Task: estimate the QSGW result for β-calcium metasilicate (space group P-1, no. 2).
Answer: theoretical bandgap 9.65 eV

Task: estimate the the study of a defect (r2SCAN, against HSE06's band edges) result for Be_Ga in gallium aluminum phosphide (Ga7AlP8) (space group F-43m, no. 216).
Answer: defect formation energy at mid-gap under the most favorable growth conditions -0.10 eV and defect formation energy at mid-gap on the lowest-energy site under the most favorable growth conditions -0.10 eV

Task: estimate the r²SCAN result for Sr2Pt3CuSi4 (space group P-4m2).
Answer: bulk elastic modulus 119 GPa

Task: estimate the r²SCAN result for a (101) slab of calcium gold nitride (Ca3AuN) (space group Pnma, no. 62).
Answer: γ_surf 0.69 J m-2